| crystal | symmetry | case | theory | remark | surface energy per unit area [J m⁻²] | measured |
|---|---|---|---|---|---|---|
| (010)-oriented HfPdSi surface | Pnma | 5.8 Å slab | DFT-PBEsol | doubtful: it includes the strain energy of another functional's geometry | 2.50 | - |
| (11-20)-oriented InTiAs2 surface | P3m1 | 8.4 Å slab | DFT-PBEsol | doubtful: it includes the strain energy of another functional's geometry | 0.24 | - |
| CsO3Cl | Pmn21 | (100) surface, 13.1 Å film | PW91 | doubtful: it includes the strain energy of another functional's geometry | 0.20 | - |
| (100)-oriented PtPdGe2 surface | Pmn2_1 | 3.7 Å slab | DFT-r2SCAN | doubtful: it includes the strain energy of another functional's geometry | 0.90 | - |
| (11-20)-oriented Pd2BiSb surface | P-6m2 | 10.5 Å slab | DFT-PBE | - | 0.67 | - |
| (100)-oriented ordered Mg0.5Zn0.5O surface | Cmmm | 11.6 Å slab | SevenNet-l3i5 (machine-learned potential) | - | 2.57 | - |
| FeAs2 | Pnnm | (010) surface, 15.0 Å film | DFT-PBEsol | doubtful: it includes the strain energy of another functional's geometry | 1.64 | - |
| (001)-oriented MgSiO3 surface | C2/m | 11.1 Å slab | DFT-PBE | - | 1.46 | - |
| (11-20)-oriented ordered HgS0.5Se0.5 surface | P3m1 | 6.4 Å slab | SevenNet-l3i5 (machine-learned potential) | - | 0.11 | - |
| (001)-oriented rock-salt SnTe surface | - | 6.3 Å slab | LDA+SOC | doubtful: it includes the strain energy of another functional's geometry | 0.26 | - |
| (010)-oriented orthorhombic CaCl2 surface | Pnnm | 13.0 Å slab | DFT-PBE | - | 0.23 | - |
| (0001)-oriented D019 YAl3 surface | - | 9.1 Å slab | DFT-PBEsol | - | 1.38 | - |
| (11-20)-oriented SiC surface | R-3m | 4.6 Å slab | DFT (LDA) | doubtful: it includes the strain energy of another functional's geometry | 2.50 | SiC (hexagonal, P63mc): mean surface energy = 3 J/m² |
| TiO2(B) | - | (110) surface plane, 7.2 Å slab | Buckingham (force field) | - | 1.14 | TiO2 (rutile, P42/mnm): mean surface energy = 2.2 J/m² (anhydrous surface) |
| Ta2NbC3 | Immm | (010) surface, 8.9 Å film | DFT (LDA) | doubtful: it includes the strain energy of another functional's geometry | 1.92 | - |
| ZrGeO4 | I41/a | (001) surface, 10.5 Å film | MACE-MPA-0 (machine-learned potential) | - | 0.89 | - |
| (110)-oriented rutile MgF2 surface | - | 13.1 Å slab | DFT (LDA) | doubtful: it includes the strain energy of another functional's geometry | 0.89 | - |
| (0001)-oriented corundum-type In2O3 surface | R-3c | 9.8 Å slab | SevenNet-l3i5 (machine-learned potential) | - | 0.99 | - |
| rock-salt TiN | Fm-3m | (001) surface, 6.4 Å film | DFT-PBE | - | 1.24 | - |
| AgCuAl2 | R3m | (11-20) surface, 5.8 Å film | DFT-PBEsol | doubtful: it includes the strain energy of another functional's geometry | 1.34 | - |
| (10-10)-oriented Sn2CGe surface | P6_3mc | 13.5 Å slab | DFT-PBEsol | - | 0.51 | - |
| mitrofanovite Pt3Te4 | R-3m | (10-11) surface, 3.4 Å film | DFT-PBEsol | doubtful: it includes the strain energy of another functional's geometry | 0.69 | - |
| MnCoP | Pnma | (010) surface, 6.8 Å film | SevenNet-l3i5 (machine-learned potential) | - | 2.02 | - |
| HfMoN2 | P-6m2 | (11-20) surface, 8.9 Å film | DFT-PBEsol | - | 1.69 | - |
| (11-20)-oriented Si3CGe2 surface | P3m1 | 5.5 Å slab | DFT-PBE | doubtful: it includes the strain energy of another functional's geometry | 0.62 | - |
| (110)-oriented thortveitite-type In2Ge2O7 surface | C2/m | 16.0 Å slab | DFT-PBE | - | 0.77 | - |
| (0001)-oriented C40 TaSi2 surface | - | 11.0 Å slab | DFT (LDA) | doubtful: it includes the strain energy of another functional's geometry | 2.75 | - |
| (11-20)-oriented ordered Ga0.75Al0.25P0.75As0.25 surface | R3m | 9.7 Å slab | DFT-PBE | doubtful: it includes the strain energy of another functional's geometry | 0.75 | - |
| (010)-oriented TiMo surface | Cmmm | 11.7 Å slab | DFT-PBE | - | 2.16 | - |
| (100)-oriented NbAs2 surface | C2/m | 16.4 Å slab | DFT-PBEsol | doubtful: it includes the strain energy of another functional's geometry | 1.65 | - |
| Ga4AlP5 | I-4m2 | (100) surface, 3.9 Å film | RPBE | doubtful: it includes the strain energy of another functional's geometry | 0.54 | - |
| In2AlSb3 | I-4m2 | (100) surface, 4.5 Å film | MACE-MPA-0 (machine-learned potential) | - | 0.37 | - |